DFT results

formula & space group & case & functional & remark & result \\
\hline
LaCuTeS & P2$_{1}$/c, monoclinic & - & r2SCAN+rVV10 & another defect is cheaper & energy of the cheapest swap of two unlike atoms 4.31 eV \\
C$_{6}$N$_{16}$ (triazidoheptazine) & P6$_{3}$/m, hexagonal & - & DFT-r2SCAN & - & density 1.73 g/cm³; energy above competing phases 425 meV/atom; cohesive energy 5.15 eV/atom \\
(1 1 0) Au$_{2}$ZrAl surface & Fm-3m, cubic & - & the study of adsorption in BEEF-vdW (on RPBE's structures) & - & spread of the adsorption energy of H over BEEF-vdW's ensemble 0.08 eV; spread of the adsorption energy of CO over BEEF-vdW's ensemble 0.12 eV; spread of the adsorption energy of H less that of CO over BEEF-vdW's ensemble 0.11 eV \\
InGeTe & R-3m, rhombohedral & neutral Te-site vacancy (VTe), Te-rich & DFT-r2SCAN & - & formation energy 1.94 eV \\
(01-15) Mn$_{2}$Pd$_{4}$InSn surface & R-3m, rhombohedral & - & DFT-r2SCAN & - & surface energy 1.29 J/m2 \\
Ba8La15WO32 & R-3m & (10-11) surface & DFT-r2SCAN & - & surface energy 0.67 J/m2 \\
BiSbTe$_{3}$ & P2/m, monoclinic & - & QSGW with the vertex & - & band gap by QSGW with the vertex 0.69 eV; least direct gap by QSGW with the vertex 0.69 eV \\
wurtzite MgTe & P63mc & interstitial Cu & r2SCAN+rVV10 & may include the filling of a band & binding energy of one added Cu atom -2.49 eV \\
ThTa$_{2}$O$_{7}$ & C2/m, monoclinic & - & r2SCAN for the defects, against the other code's G0W0 band edges & - & p-type doping limit above G0W0's valence-band top 1.99 eV; n-type doping limit below G0W0's conduction-band bottom -0.48 eV \\
Ge$_{4}$Se$_{9}$ & Pca2$_{1}$, orthorhombic & - & r2SCAN+D4 & - & density 4.31 g/cm³; energy above competing phases 4 meV/atom \\
NdMn6Ge6 & Amm2 & (011) surface, slab: large & learned potential, on a structure that it relaxed and DFT didn't & - & adsorption energy of N by a learned potential, on a structure that it relaxed and DFT didn't -1.18 eV; adsorption energy of O by a learned potential, on a structure that it relaxed and DFT didn't -1.16 eV; adsorption energy of N less that of O by a learned potential, on a structure that it relaxed and DFT didn't -0.017 eV \\
Zr$_{5}$Ti$_{7}$O$_{24}$ & Pc, monoclinic & interstitial F (F$_\text{i}$) & r2SCAN, against HSE06's band edges & - & defect's donor level, below the conduction-band bottom 2.85 eV; defect's acceptor level, above the valence-band top 1.99 eV; defect's deepest level, from the nearer band edge 1.99 eV \\